Computed values

r2SCAN+rVV10 on r2SCAN geometries run on H-terminated Si(110) (one H per surface Si) after addition of 0.8 HF per nm², recoil ejection of F from the surface, outward normal impulse on an outermost fluorine atom bound to 1 surface silicon atom, 1.25 nm² simulation cell at 0 K (remark: the same calculation in r2SCAN missed its lab check on differences between elements' cohesive energies) finished: frozen-atom removal energy (to take neutral F far away with every atom frozen) = 6.11 eV